LAK on r²SCAN geometries run on amorphous InGaZnO4, Zn atom (bonded to 4 O; 3.28 Å from the defect) at an O vacancy holding two H (charge 0; as two H on metals; the missing O was bonded to 1 Ga and 2 Zn; nearest metals Zn at 1.5 Å, Zn at 2.7 Å, Zn at 2.8 Å, Zn at 3.5 Å and Ga at 3.5 Å) (remark: such values missed their lab check; a learned potential made the glass; the structure isn't a minimum in HSE06; includes a lasting rearrangement of the glass; the sign means little, as η is near 1) finished: quadrupole coupling C_Q of ⁶⁷Zn = -24.3 MHz